Simulation summary

a mean-field microkinetic model on optB88-vdW//rev-vdW-DF2 (worse than guessing on published processes) predicts that thermal ALD of Cu on Cu(111) using Cu(acac)2 and N2H4 (doses: 10 Pa for 2 s then 100 Pa for 10 s, with 5 s purges, acac: acetylacetonate) (remark: this model missed its lab check; the precursor already loosens a ligand as it lands; the model has no sink for the precursor's carbon, so any that stays limits growth; no growth of Cu; that may be false, as this functional puts deposition too far uphill; a gap in growth may be false, as a full layer can jam in the model) has a net GPC (Cu, 200 °C) of 0.00 atoms/nm².